Relaxed structures from a DFT study of AlCl3 adsorbed on Al-terminated RuAl(100) precovered with 1.9 dmbd per nm²

They can include metastable forms and reference structures, such as a clean host or a free molecule. Learned potentials proposed many of the starting structures, and made any amorphous part.

A slab (Al73C18Cl3H30Ru54), relaxed in rev-vdW-DF2 with the first 72 atoms held:
178
Lattice="12.6974 0 0 0 12.6974 0 0 0 27.5" pbc="T T F"
Al 0 0 6
Al 4.233 0 6
Al 8.465 0 6
Al 2.116 2.116 6
Al 6.349 2.116 6
Al 10.581 2.116 6
Al 0 4.233 6
Al 4.233 4.233 6
Al 8.465 4.233 6
Al 2.116 6.349 6
Al 6.349 6.349 6
Al 10.581 6.349 6
Al 0 8.465 6
Al 4.233 8.465 6
Al 8.465 8.465 6
Al 2.116 10.581 6
Al 6.349 10.581 6
Al 10.581 10.581 6
Ru 2.116 0 7.496
Ru 6.349 0 7.496
Ru 10.581 0 7.496
Ru 0 2.116 7.496
Ru 4.233 2.116 7.496
Ru 8.465 2.116 7.496
Ru 2.116 4.233 7.496
Ru 6.349 4.233 7.496
Ru 10.581 4.233 7.496
Ru 0 6.349 7.496
Ru 4.233 6.349 7.496
Ru 8.465 6.349 7.496
Ru 2.116 8.465 7.496
Ru 6.349 8.465 7.496
Ru 10.581 8.465 7.496
Ru 0 10.581 7.496
Ru 4.233 10.581 7.496
Ru 8.465 10.581 7.496
Al 0 0 8.993
Al 4.233 0 8.993
Al 8.465 0 8.993
Al 2.116 2.116 8.993
Al 6.349 2.116 8.993
Al 10.581 2.116 8.993
Al 0 4.233 8.993
Al 4.233 4.233 8.993
Al 8.465 4.233 8.993
Al 2.116 6.349 8.993
Al 6.349 6.349 8.993
Al 10.581 6.349 8.993
Al 0 8.465 8.993
Al 4.233 8.465 8.993
Al 8.465 8.465 8.993
Al 2.116 10.581 8.993
Al 6.349 10.581 8.993
Al 10.581 10.581 8.993
Ru 2.116 0 10.489
Ru 6.349 0 10.489
Ru 10.581 0 10.489
Ru 0 2.116 10.489
Ru 4.233 2.116 10.489
Ru 8.465 2.116 10.489
Ru 2.116 4.233 10.489
Ru 6.349 4.233 10.489
Ru 10.581 4.233 10.489
Ru 0 6.349 10.489
Ru 4.233 6.349 10.489
Ru 8.465 6.349 10.489
Ru 2.116 8.465 10.489
Ru 6.349 8.465 10.489
Ru 10.581 8.465 10.489
Ru 0 10.581 10.489
Ru 4.233 10.581 10.489
Ru 8.465 10.581 10.489
Al 10.581 2.119 11.928
Al 4.23 8.47 11.922
Al 4.231 0.031 11.985
Al 2.123 2.11 11.969
Al 6.342 2.116 11.968
Al 0.011 4.244 11.96
Al 4.234 4.209 11.961
Al 8.452 4.244 11.961
Al 2.092 6.349 11.973
Al 6.372 6.349 11.973
Al 10.582 6.37 12.021
Al 8.504 8.462 12.001
Al 12.66 8.463 12.004
Al 10.583 10.537 11.979
Al 2.107 10.588 11.969
Al 6.356 10.593 11.964
Al 0.022 12.686 11.966
Al 8.445 12.689 11.963
Ru 10.581 0.024 13.416
Ru 4.232 6.339 13.431
Ru 4.231 10.608 13.435
Ru 8.483 2.08 13.497
Ru 12.678 2.08 13.494
Ru 10.58 4.169 13.482
Ru 2.142 4.258 13.513
Ru 6.324 4.265 13.524
Ru 2.122 8.468 13.487
Ru 6.343 8.48 13.474
Ru 0.045 10.599 13.526
Ru 8.422 10.601 13.516
Ru 6.37 12.676 13.542
Ru 4.233 2.125 13.554
Ru 0.025 6.36 13.569
Ru 8.441 6.362 13.567
Ru 2.095 12.672 13.554
Ru 10.582 8.412 13.971
Al 2.093 2.116 14.741
Al 6.372 2.117 14.738
Al 0.026 4.203 14.727
Al 8.438 4.205 14.731
Al 4.234 8.473 14.654
Al 10.581 10.708 14.698
Al 10.58 2.057 14.878
Al 4.232 4.286 14.895
Al 10.582 6.102 14.876
Al 0.168 8.521 14.891
Al 8.295 8.528 14.881
Al 4.233 12.678 14.874
Al 2.186 6.368 14.999
Al 6.28 6.395 14.981
Al 2.206 10.583 15.007
Al 6.261 10.592 14.998
Al 8.513 12.681 14.994
Al 12.648 12.686 14.998
Al 10.574 8.263 16.449
C 9.075 0.049 16.99
C 12.088 0.088 16.986
C 2.687 6.268 16.994
C 5.758 6.455 16.989
C 2.722 10.636 17.015
C 5.786 10.722 16.998
H 6.435 0.686 17.112
H 5.186 7.387 17.126
H 2.168 0.826 17.237
H 3.272 9.692 17.175
H 9.64 11.818 17.169
H 11.558 11.844 17.2
C 9.87 1.264 17.263
C 11.26 1.285 17.255
H 8.075 2.445 17.304
H 0.317 2.527 17.284
C 3.609 5.135 17.277
C 4.997 5.242 17.316
Cl 10.563 6.1 17.287
H 3.128 7.245 17.258
H 5.315 9.759 17.265
C 4.911 11.879 17.327
H 1.939 3.783 17.381
Cl 8.687 8.886 17.441
Cl 12.466 8.859 17.448
C 3.523 11.823 17.382
H 5.547 3.126 17.525
H 8.193 0.018 17.64
H 0.286 0.106 17.614
H 9.53 3.412 17.648
H 6.897 4.277 17.599
H 1.757 6.157 17.578
H 6.684 6.523 17.581
H 1.799 10.595 17.611
H 6.727 10.8 17.563
H 3.493 2.981 17.696
H 11.534 3.439 17.665
C 5.662 0.383 17.838
C 9.063 2.426 17.786
C 12.034 2.469 17.782
C 2.93 3.911 17.841
C 5.844 4.124 17.873
C 2.725 0.249 17.999
H 5.032 1.256 18.025
H 3.322 0.955 18.583
H 1.974 12.517 18.679
H 6.191 0.131 18.775
H 8.886 2.295 18.87
H 12.236 2.328 18.86
H 2.762 4.038 18.928
H 5.788 4.117 18.977

A slab (Al73C18Cl3H30Ru54), relaxed in rev-vdW-DF2 with the first 72 atoms held:
178
Lattice="12.6974 0 0 0 12.6974 0 0 0 27.5" pbc="T T F"
Al 0 0 6
Al 4.233 0 6
Al 8.465 0 6
Al 2.116 2.116 6
Al 6.349 2.116 6
Al 10.581 2.116 6
Al 0 4.233 6
Al 4.233 4.233 6
Al 8.465 4.233 6
Al 2.116 6.349 6
Al 6.349 6.349 6
Al 10.581 6.349 6
Al 0 8.465 6
Al 4.233 8.465 6
Al 8.465 8.465 6
Al 2.116 10.581 6
Al 6.349 10.581 6
Al 10.581 10.581 6
Ru 2.116 0 7.496
Ru 6.349 0 7.496
Ru 10.581 0 7.496
Ru 0 2.116 7.496
Ru 4.233 2.116 7.496
Ru 8.465 2.116 7.496
Ru 2.116 4.233 7.496
Ru 6.349 4.233 7.496
Ru 10.581 4.233 7.496
Ru 0 6.349 7.496
Ru 4.233 6.349 7.496
Ru 8.465 6.349 7.496
Ru 2.116 8.465 7.496
Ru 6.349 8.465 7.496
Ru 10.581 8.465 7.496
Ru 0 10.581 7.496
Ru 4.233 10.581 7.496
Ru 8.465 10.581 7.496
Al 0 0 8.993
Al 4.233 0 8.993
Al 8.465 0 8.993
Al 2.116 2.116 8.993
Al 6.349 2.116 8.993
Al 10.581 2.116 8.993
Al 0 4.233 8.993
Al 4.233 4.233 8.993
Al 8.465 4.233 8.993
Al 2.116 6.349 8.993
Al 6.349 6.349 8.993
Al 10.581 6.349 8.993
Al 0 8.465 8.993
Al 4.233 8.465 8.993
Al 8.465 8.465 8.993
Al 2.116 10.581 8.993
Al 6.349 10.581 8.993
Al 10.581 10.581 8.993
Ru 2.116 0 10.489
Ru 6.349 0 10.489
Ru 10.581 0 10.489
Ru 0 2.116 10.489
Ru 4.233 2.116 10.489
Ru 8.465 2.116 10.489
Ru 2.116 4.233 10.489
Ru 6.349 4.233 10.489
Ru 10.581 4.233 10.489
Ru 0 6.349 10.489
Ru 4.233 6.349 10.489
Ru 8.465 6.349 10.489
Ru 2.116 8.465 10.489
Ru 6.349 8.465 10.489
Ru 10.581 8.465 10.489
Ru 0 10.581 10.489
Ru 4.233 10.581 10.489
Ru 8.465 10.581 10.489
Al 10.574 2.119 11.945
Al 4.219 8.445 11.949
Al 4.234 0.002 11.953
Al 2.122 2.123 11.959
Al 6.345 2.118 11.99
Al 4.24 4.228 11.97
Al 8.452 4.231 11.966
Al 0.003 4.258 11.954
Al 2.115 6.343 11.966
Al 6.354 6.351 11.966
Al 10.572 6.374 12.012
Al 8.505 8.446 11.983
Al 12.675 8.476 12.009
Al 2.109 10.586 11.957
Al 6.356 10.599 11.956
Al 10.583 10.557 11.994
Al 0.001 12.675 11.955
Al 8.463 12.696 11.952
Ru 12.694 2.111 13.436
Ru 6.316 8.479 13.428
Ru 2.092 0.037 13.5
Ru 10.603 0.055 13.497
Ru 4.203 2.13 13.508
Ru 8.487 2.129 13.499
Ru 2.167 4.206 13.521
Ru 10.532 4.187 13.501
Ru 6.343 4.272 13.498
Ru 4.27 6.313 13.532
Ru 8.439 6.292 13.538
Ru 12.681 6.38 13.534
Ru 2.158 8.465 13.512
Ru 4.26 10.56 13.489
Ru 8.449 10.573 13.503
Ru 6.35 12.676 13.524
Ru 12.696 10.589 13.552
Ru 10.612 8.441 14.053
Al 4.218 0.002 14.713
Al 8.469 0.018 14.733
Al 0.007 4.224 14.676
Al 2.142 6.314 14.743
Al 8.307 8.437 14.743
Al 2.155 10.62 14.726
Al 6.342 2.124 14.82
Al 10.552 10.745 14.797
Al 0.005 0.056 14.887
Al 10.537 6.121 14.916
Al 4.272 8.444 14.874
Al 0.219 8.49 14.935
Al 2.055 2.132 14.991
Al 10.629 2.145 14.988
Al 4.315 4.173 15.031
Al 8.362 4.156 15.031
Al 6.335 6.424 15.017
Al 6.331 10.552 14.993
Al 10.663 8.347 16.541
H 8.702 1.242 17.003
H 3.951 1.25 17.014
C 1.478 2.112 16.981
C 11.15 2.13 16.988
C 4.79 3.783 17.025
C 7.873 3.793 17.025
C 6.197 7.084 16.985
C 6.153 10.126 17.011
H 0.93 3.061 17.114
H 11.706 3.072 17.127
C 5.636 2.572 17.197
C 7.03 2.581 17.207
H 3.668 6.159 17.199
H 7.111 7.668 17.189
C 4.966 7.896 17.218
C 0.646 0.924 17.288
C 11.956 0.935 17.304
Cl 10.456 6.183 17.307
Cl 0.136 8.603 17.342
C 4.968 9.287 17.261
H 7.095 9.641 17.294
H 3.788 11.064 17.305
H 10.213 12.347 17.318
H 5.31 4.676 17.389
H 7.366 4.708 17.361
H 2.407 12.412 17.353
H 5.43 0.399 17.513
H 2.796 9.599 17.503
H 7.24 0.408 17.571
C 4.874 1.337 17.608
C 7.798 1.35 17.622
H 10.269 2.176 17.639
H 3.853 3.676 17.593
H 8.809 3.698 17.594
H 6.076 11.072 17.57
H 2.34 2.145 17.661
H 6.209 6.246 17.7
C 3.784 7.109 17.744
H 2.827 7.644 17.702
C 3.767 10.056 17.738
H 0.945 11.482 17.737
H 11.695 11.508 17.815
C 1.428 12.462 17.846
C 11.17 12.47 17.85
Cl 9.531 9.456 18.008
H 4.554 1.432 18.663
H 8.154 1.47 18.662
H 3.967 6.841 18.801
H 3.815 10.177 18.836
H 1.62 12.623 18.923
H 10.912 12.662 18.908

A slab (Al73C18Cl3H30Ru54), relaxed in rev-vdW-DF2 with the first 72 atoms held:
178
Lattice="12.6974 0 0 0 12.6974 0 0 0 27.5" pbc="T T F"
Al 0 0 6
Al 4.233 0 6
Al 8.465 0 6
Al 2.116 2.116 6
Al 6.349 2.116 6
Al 10.581 2.116 6
Al 0 4.233 6
Al 4.233 4.233 6
Al 8.465 4.233 6
Al 2.116 6.349 6
Al 6.349 6.349 6
Al 10.581 6.349 6
Al 0 8.465 6
Al 4.233 8.465 6
Al 8.465 8.465 6
Al 2.116 10.581 6
Al 6.349 10.581 6
Al 10.581 10.581 6
Ru 2.116 0 7.496
Ru 6.349 0 7.496
Ru 10.581 0 7.496
Ru 0 2.116 7.496
Ru 4.233 2.116 7.496
Ru 8.465 2.116 7.496
Ru 2.116 4.233 7.496
Ru 6.349 4.233 7.496
Ru 10.581 4.233 7.496
Ru 0 6.349 7.496
Ru 4.233 6.349 7.496
Ru 8.465 6.349 7.496
Ru 2.116 8.465 7.496
Ru 6.349 8.465 7.496
Ru 10.581 8.465 7.496
Ru 0 10.581 7.496
Ru 4.233 10.581 7.496
Ru 8.465 10.581 7.496
Al 0 0 8.993
Al 4.233 0 8.993
Al 8.465 0 8.993
Al 2.116 2.116 8.993
Al 6.349 2.116 8.993
Al 10.581 2.116 8.993
Al 0 4.233 8.993
Al 4.233 4.233 8.993
Al 8.465 4.233 8.993
Al 2.116 6.349 8.993
Al 6.349 6.349 8.993
Al 10.581 6.349 8.993
Al 0 8.465 8.993
Al 4.233 8.465 8.993
Al 8.465 8.465 8.993
Al 2.116 10.581 8.993
Al 6.349 10.581 8.993
Al 10.581 10.581 8.993
Ru 2.116 0 10.489
Ru 6.349 0 10.489
Ru 10.581 0 10.489
Ru 0 2.116 10.489
Ru 4.233 2.116 10.489
Ru 8.465 2.116 10.489
Ru 2.116 4.233 10.489
Ru 6.349 4.233 10.489
Ru 10.581 4.233 10.489
Ru 0 6.349 10.489
Ru 4.233 6.349 10.489
Ru 8.465 6.349 10.489
Ru 2.116 8.465 10.489
Ru 6.349 8.465 10.489
Ru 10.581 8.465 10.489
Ru 0 10.581 10.489
Ru 4.233 10.581 10.489
Ru 8.465 10.581 10.489
Al 4.235 0.002 11.94
Al 0.001 0 11.956
Al 2.107 2.113 11.967
Al 6.359 2.105 11.973
Al 10.579 2.126 11.954
Al 0.008 4.231 11.954
Al 8.456 4.238 11.961
Al 4.233 4.259 11.962
Al 2.119 6.344 11.962
Al 6.354 6.347 11.972
Al 10.576 6.372 11.994
Al 4.243 8.437 11.953
Al 8.49 8.477 12.014
Al 12.674 8.477 11.988
Al 10.571 10.541 11.991
Al 2.101 10.59 11.959
Al 6.36 10.583 11.971
Al 8.461 12.69 11.964
Ru 10.579 0.038 13.43
Ru 4.231 2.134 13.432
Ru 4.221 10.565 13.426
Ru 2.063 0.005 13.512
Ru 0.023 2.087 13.515
Ru 8.44 2.084 13.523
Ru 2.141 4.205 13.516
Ru 6.326 4.201 13.514
Ru 10.581 4.192 13.496
Ru 8.485 6.368 13.544
Ru 12.684 6.353 13.508
Ru 2.166 8.491 13.492
Ru 6.319 8.489 13.518
Ru 0.032 10.622 13.517
Ru 6.403 12.684 13.528
Ru 4.231 6.349 13.564
Ru 8.413 10.607 13.554
Ru 10.58 8.432 14.005
Al 4.229 0 14.627
Al 0.027 4.197 14.727
Al 8.439 4.205 14.732
Al 2.1 6.343 14.745
Al 10.58 10.736 14.729
Al 6.359 6.337 14.753
Al 0.174 8.513 14.778
Al 10.581 2.089 14.863
Al 4.234 4.186 14.895
Al 10.592 6.131 14.915
Al 4.237 8.511 14.905
Al 8.283 8.518 14.921
Al 8.529 0.024 15.036
Al 12.637 0.036 15.022
Al 2.176 2.08 14.984
Al 6.287 2.069 14.981
Al 2.169 10.635 14.975
Al 6.238 10.611 15.023
Al 10.591 8.381 16.498
C 9.065 0.244 17.031
C 12.14 0.278 17.018
C 2.724 2.096 16.976
C 5.733 2.066 16.974
H 8.238 2.81 17.037
H 0.198 2.898 17.031
C 5.628 10.462 16.993
C 2.581 10.59 17
H 5.163 1.129 17.09
H 3.277 1.15 17.103
H 6.161 7.627 17.226
H 5.112 11.415 17.201
H 3.132 11.521 17.206
C 9.896 1.458 17.254
C 11.291 1.474 17.253
C 3.547 3.278 17.321
C 4.938 3.263 17.319
H 6.708 4.506 17.336
H 1.861 4.643 17.314
Cl 10.788 6.211 17.304
Cl 8.534 8.712 17.34
C 4.736 9.291 17.269
C 3.342 9.376 17.301
H 9.592 12.016 17.317
H 11.635 12.045 17.316
H 2.873 7.236 17.43
H 1.465 8.316 17.441
H 1.617 10.607 17.528
H 8.139 0.3 17.627
H 0.379 0.35 17.596
H 1.849 2.043 17.634
H 6.606 1.991 17.634
H 6.514 10.426 17.646
C 9.108 2.667 17.697
C 12.052 2.693 17.712
H 9.667 3.608 17.719
H 11.461 3.609 17.798
C 2.505 8.211 17.775
C 2.757 4.415 17.919
C 5.76 4.394 17.887
H 5.257 5.365 17.877
C 5.412 8.091 17.891
Cl 11.833 9.459 17.903
H 3.329 5.339 18.042
H 4.706 7.315 18.199
H 8.703 2.492 18.71
H 12.5 2.488 18.7
H 5.966 8.412 18.79
H 2.391 4.115 18.917
H 6.029 4.163 18.934
H 2.478 8.186 18.879

A slab (Al73C18Cl3H30Ru54), relaxed in rev-vdW-DF2 with the first 72 atoms held:
178
Lattice="12.6974 0 0 0 12.6974 0 0 0 27.5" pbc="T T F"
Al 0 0 6
Al 4.233 0 6
Al 8.465 0 6
Al 2.116 2.116 6
Al 6.349 2.116 6
Al 10.581 2.116 6
Al 0 4.233 6
Al 4.233 4.233 6
Al 8.465 4.233 6
Al 2.116 6.349 6
Al 6.349 6.349 6
Al 10.581 6.349 6
Al 0 8.465 6
Al 4.233 8.465 6
Al 8.465 8.465 6
Al 2.116 10.581 6
Al 6.349 10.581 6
Al 10.581 10.581 6
Ru 2.116 0 7.496
Ru 6.349 0 7.496
Ru 10.581 0 7.496
Ru 0 2.116 7.496
Ru 4.233 2.116 7.496
Ru 8.465 2.116 7.496
Ru 2.116 4.233 7.496
Ru 6.349 4.233 7.496
Ru 10.581 4.233 7.496
Ru 0 6.349 7.496
Ru 4.233 6.349 7.496
Ru 8.465 6.349 7.496
Ru 2.116 8.465 7.496
Ru 6.349 8.465 7.496
Ru 10.581 8.465 7.496
Ru 0 10.581 7.496
Ru 4.233 10.581 7.496
Ru 8.465 10.581 7.496
Al 0 0 8.993
Al 4.233 0 8.993
Al 8.465 0 8.993
Al 2.116 2.116 8.993
Al 6.349 2.116 8.993
Al 10.581 2.116 8.993
Al 0 4.233 8.993
Al 4.233 4.233 8.993
Al 8.465 4.233 8.993
Al 2.116 6.349 8.993
Al 6.349 6.349 8.993
Al 10.581 6.349 8.993
Al 0 8.465 8.993
Al 4.233 8.465 8.993
Al 8.465 8.465 8.993
Al 2.116 10.581 8.993
Al 6.349 10.581 8.993
Al 10.581 10.581 8.993
Ru 2.116 0 10.489
Ru 6.349 0 10.489
Ru 10.581 0 10.489
Ru 0 2.116 10.489
Ru 4.233 2.116 10.489
Ru 8.465 2.116 10.489
Ru 2.116 4.233 10.489
Ru 6.349 4.233 10.489
Ru 10.581 4.233 10.489
Ru 0 6.349 10.489
Ru 4.233 6.349 10.489
Ru 8.465 6.349 10.489
Ru 2.116 8.465 10.489
Ru 6.349 8.465 10.489
Ru 10.581 8.465 10.489
Ru 0 10.581 10.489
Ru 4.233 10.581 10.489
Ru 8.465 10.581 10.489
Al 10.569 2.11 11.948
Al 4.24 8.462 11.929
Al 4.237 0.002 11.956
Al 2.126 2.117 11.979
Al 6.336 2.118 11.961
Al 0.009 4.237 11.963
Al 4.227 4.232 11.952
Al 8.476 4.24 11.962
Al 2.105 6.335 11.961
Al 6.362 6.342 11.956
Al 10.585 6.383 12.004
Al 8.487 8.469 12.013
Al 12.654 8.463 11.982
Al 2.105 10.593 11.956
Al 6.363 10.594 11.961
Al 10.584 10.557 12.008
Al 8.479 12.677 11.98
Al 12.69 12.694 11.974
Ru 2.146 8.463 13.419
Ru 6.384 0.04 13.515
Ru 10.584 0.022 13.537
Ru 0.007 2.116 13.46
Ru 4.237 2.116 13.508
Ru 8.428 2.083 13.489
Ru 6.359 4.209 13.495
Ru 10.621 4.219 13.498
Ru 2.095 4.259 13.52
Ru 0.022 6.302 13.533
Ru 4.202 6.367 13.492
Ru 6.295 8.463 13.493
Ru 0.026 10.624 13.52
Ru 4.2 10.561 13.48
Ru 2.099 12.671 13.512
Ru 8.482 6.353 13.557
Ru 8.478 10.597 13.553
Ru 10.534 8.46 13.987
Al 10.552 2.126 14.742
Al 4.218 4.245 14.717
Al 6.322 6.317 14.729
Al 0.136 8.466 14.702
Al 6.316 10.616 14.719
Al 4.234 12.681 14.714
Al 2.118 2.113 14.845
Al 8.489 4.187 14.753
Al 10.646 6.172 14.906
Al 4.184 8.466 14.875
Al 8.227 8.49 14.897
Al 10.65 10.742 14.882
Al 0.045 0.083 15.008
Al 6.333 2.135 15.008
Al 0.056 4.141 15.018
Al 2.117 6.403 14.996
Al 2.119 10.531 14.992
Al 8.467 0.013 15.064
Al 10.415 8.449 16.466
C 0.345 0.575 16.991
C 6.332 2.231 17.04
C 0.296 3.642 17.018
H 2.983 4.377 17.031
C 2.246 6.962 16.991
C 2.252 9.971 16.988
H 2.932 12.507 17.006
C 8.243 0.051 17.114
C 1.537 1.427 17.236
H 1.318 7.523 17.192
C 3.462 7.768 17.246
C 3.466 9.161 17.243
H 1.324 9.411 17.186
H 7.185 12.454 17.245
H 12.118 1.093 17.281
C 1.506 2.82 17.272
H 5.661 3.06 17.321
H 12.064 3.11 17.284
H 4.69 5.986 17.285
Cl 8.264 8.503 17.305
H 4.698 10.941 17.283
H 5.865 1.285 17.377
Cl 10.964 6.496 17.416
Cl 11.162 10.248 17.508
H 8.866 11.946 17.54
C 7.675 2.419 17.637
H 0.338 4.574 17.602
H 7.501 4.577 17.644
H 2.234 6.083 17.645
H 5.616 7.467 17.632
H 5.621 9.46 17.628
H 2.24 10.845 17.649
H 0.418 12.341 17.575
C 2.76 0.664 17.681
H 3.686 1.246 17.716
C 8.555 1.368 17.719
C 2.693 3.605 17.767
C 4.642 6.977 17.765
C 4.648 9.949 17.762
H 3.58 3.009 17.995
H 10.504 0.638 18.302
C 7.945 3.769 18.254
H 9.013 3.995 18.381
H 10.337 2.405 18.489
C 9.804 1.444 18.559
H 2.586 0.235 18.684
H 2.408 4.149 18.684
H 4.512 6.797 18.848
H 4.518 10.129 18.845
H 7.469 3.85 19.25
H 9.549 1.303 19.626

A slab (Al73C18Cl3H30Ru54), relaxed in rev-vdW-DF2 with the first 72 atoms held:
178
Lattice="12.6974 0 0 0 12.6974 0 0 0 27.5" pbc="T T F"
Al 0 0 6
Al 4.233 0 6
Al 8.465 0 6
Al 2.116 2.116 6
Al 6.349 2.116 6
Al 10.581 2.116 6
Al 0 4.233 6
Al 4.233 4.233 6
Al 8.465 4.233 6
Al 2.116 6.349 6
Al 6.349 6.349 6
Al 10.581 6.349 6
Al 0 8.465 6
Al 4.233 8.465 6
Al 8.465 8.465 6
Al 2.116 10.581 6
Al 6.349 10.581 6
Al 10.581 10.581 6
Ru 2.116 0 7.496
Ru 6.349 0 7.496
Ru 10.581 0 7.496
Ru 0 2.116 7.496
Ru 4.233 2.116 7.496
Ru 8.465 2.116 7.496
Ru 2.116 4.233 7.496
Ru 6.349 4.233 7.496
Ru 10.581 4.233 7.496
Ru 0 6.349 7.496
Ru 4.233 6.349 7.496
Ru 8.465 6.349 7.496
Ru 2.116 8.465 7.496
Ru 6.349 8.465 7.496
Ru 10.581 8.465 7.496
Ru 0 10.581 7.496
Ru 4.233 10.581 7.496
Ru 8.465 10.581 7.496
Al 0 0 8.993
Al 4.233 0 8.993
Al 8.465 0 8.993
Al 2.116 2.116 8.993
Al 6.349 2.116 8.993
Al 10.581 2.116 8.993
Al 0 4.233 8.993
Al 4.233 4.233 8.993
Al 8.465 4.233 8.993
Al 2.116 6.349 8.993
Al 6.349 6.349 8.993
Al 10.581 6.349 8.993
Al 0 8.465 8.993
Al 4.233 8.465 8.993
Al 8.465 8.465 8.993
Al 2.116 10.581 8.993
Al 6.349 10.581 8.993
Al 10.581 10.581 8.993
Ru 2.116 0 10.489
Ru 6.349 0 10.489
Ru 10.581 0 10.489
Ru 0 2.116 10.489
Ru 4.233 2.116 10.489
Ru 8.465 2.116 10.489
Ru 2.116 4.233 10.489
Ru 6.349 4.233 10.489
Ru 10.581 4.233 10.489
Ru 0 6.349 10.489
Ru 4.233 6.349 10.489
Ru 8.465 6.349 10.489
Ru 2.116 8.465 10.489
Ru 6.349 8.465 10.489
Ru 10.581 8.465 10.489
Ru 0 10.581 10.489
Ru 4.233 10.581 10.489
Ru 8.465 10.581 10.489
Al 4.224 4.22 11.947
Al 0.013 0.005 11.96
Al 8.455 -0.001 11.969
Al 2.102 2.127 11.977
Al 6.347 2.113 11.955
Al 10.592 2.125 11.974
Al 8.476 4.242 11.955
Al 12.696 4.236 11.969
Al 2.104 6.337 11.976
Al 6.357 6.354 11.963
Al 10.58 6.356 11.989
Al 4.233 8.483 11.967
Al 8.47 8.461 11.968
Al 12.691 8.46 11.967
Al 2.113 10.574 11.961
Al 6.346 10.579 11.967
Al 10.579 10.578 11.971
Al 4.251 12.681 11.977
Ru 2.151 0.01 13.485
Ru 10.588 0.012 13.479
Ru 4.214 2.085 13.498
Ru 8.487 2.105 13.487
Ru 12.688 2.112 13.542
Ru 2.112 4.233 13.538
Ru 10.582 4.206 13.541
Ru 6.352 4.265 13.49
Ru 4.228 6.355 13.46
Ru 2.131 8.432 13.506
Ru 6.328 8.433 13.517
Ru 8.488 10.604 13.505
Ru 12.656 10.593 13.523
Ru 6.343 12.696 13.546
Ru 0.029 6.351 13.556
Ru 8.429 6.352 13.558
Ru 10.58 8.51 13.566
Ru 4.233 10.581 13.551
Al 6.352 2.14 14.713
Al 4.236 4.22 14.701
Al 2.093 10.57 14.719
Al 6.37 10.559 14.748
Al 0.045 0.007 14.782
Al 0.003 4.221 14.786
Al 8.456 4.211 14.757
Al 10.578 6.353 14.758
Al 0.021 8.483 14.778
Al 8.442 8.492 14.764
Al 8.481 0.018 14.883
Al 2.116 2.088 14.922
Al 4.225 8.435 14.896
Al 4.227 -0.001 15.015
Al 10.567 2.058 15.015
Al 2.184 6.343 15.015
Al 6.265 6.346 15.019
Al 10.552 10.686 15.046
H 1.461 12.158 16.936
H 12.679 0.501 17.004
C 10.223 1.709 17.011
C 5.717 6.431 17.012
C 2.637 6.541 17.01
C 10.316 11.309 17.002
C 3.961 0.229 17.058
C 9.049 0.828 17.23
H 5.164 5.5 17.218
C 9.095 12.131 17.221
C 3.24 1.48 17.311
C 1.846 1.588 17.294
H 5.092 2.603 17.287
H 7.747 2.554 17.291
H 3.118 5.602 17.326
C 4.911 7.65 17.273
C 3.52 7.713 17.252
H 1.798 9.023 17.312
H 11.232 11.857 17.259
C 1.012 0.355 17.393
H 7.993 10.303 17.363
H 3.427 12.038 17.423
H 4.95 0.246 17.538
H 11.114 1.276 17.482
H 10.052 2.682 17.502
H 0.104 2.864 17.486
H 3.642 3.624 17.522
H 1.635 3.777 17.469
H 6.753 8.729 17.456
H 6.937 11.732 17.497
H 6.877 1.015 17.55
H 6.624 6.433 17.639
H 1.702 6.653 17.585
H 5.329 9.798 17.554
H 3.333 9.883 17.605
C 7.821 1.545 17.734
C 4.087 2.643 17.736
H 10.29 10.426 17.661
C 7.93 11.33 17.747
C 1.159 2.845 17.805
C 5.718 8.802 17.814
C 2.799 8.935 17.762
H 7.912 1.687 18.826
H 4.218 2.582 18.834
H 2.626 8.844 18.849
H 7.993 11.268 18.849
H 1.149 2.853 18.91
H 5.751 8.746 18.917
Cl 0.127 10.39 19.298
Al 0.707 12.477 19.348
Cl 11.825 0.966 20.208
Cl 2.589 0.063 20.359
